DFT results

## La$_{2}$Pd$_{2}$In (space group P4/mbm, no. 127)
DFT (r2SCAN) results
interband ε2 (0.5 eV): 71
interband ε2 (0.75 eV): 55
interband ε2 (1 eV): 29
interband ε2 (1.25 eV): 21
interband ε2 (1.5 eV): 19
interband ε2 (2 eV): 13

## Zr$_{2}$Zn$_{2}$Al (space group P4/mbm, no. 127)
DFT (r2SCAN) results
states at the Fermi level: 0.56 per eV per atom

## LaAuSnS (space group R-3m, no. 166)
r2SCAN+rVV10 results
formation energy: -1.24 eV/atom

## MnGaTaO$_{6}$ (space group P4$_{2}$nm, no. 102)
hybrid DFT (HSE06) results
calculated band gap: 2.56 eV